Task: estimate the PBEsol result for the (100) facet of rutile VO$_2$ (slab thickness = 6.8 Å).
Answer: ⟨d$_{NN}$⟩ 1.826 angstrom, slab thickness d between the centres of the outermost atoms 6.482 angstrom and minimum atomic pair distance r$_{min}$ 1.775 angstrom

Q: What does PBEsol give for germanium on the indium site (GeIn) in InBP$_2$ (P3m1) (1 out of 9)?
A: The density of states within about 0.4 eV of the Fermi energy is 0.201 states/eV per atom.

Q: What does MACE-MPA-0 (machine-learned potential) give for Al$_6$PN$_2$As$_3$ (P31m)?
A: The polycrystalline longitudinal elastic wave velocity v$_l$ is 6.362 km/s, the polycrystalline shear wave velocity is 3.167 km/s and the Debye temperature derived from elastic moduli is 406.9 K.

Task: estimate the PW91 result for the (11-20) surface of GaAlP2 (P3m1) (3.9 Å film).
Answer: E$_{vac}$ − E$_{VBM}$ 5.77 eV

Task: estimate the PBE result for the (100) facet of ordered Zr$_{0.5}$Ti$_{0.5}$O$_2$ (C2/m) (slab thickness = 5.1 Å).
Answer: surface formation energy 1.05 J/m^2

Task: estimate the PBE result for ordered AlP$_{0.5}$Sb$_{0.5}$ (Cm).
Answer: minimum atomic pair distance r$_{min}$ 2.385 angstrom

Q: What does LDA give for a neutral Rb vacancy (10-fold site) in Rb2Bi3 (Fmmm) (30-atom cell)?
A: The density of states within about 0.4 eV of the Fermi energy is 0.455 states/eV per atom.

Q: What does PBE give for VMoCoNi$_3$ (C2)?
A: The V/N is 11.9 Å^3/atom.